Simulation summary

We ran linear response in r2SCAN on hexagonal C1 Nb2 Pt1 (space group P6$_{3}$/mmc, #194) and found that its electron-phonon coupling λ in r2SCAN is 1.12.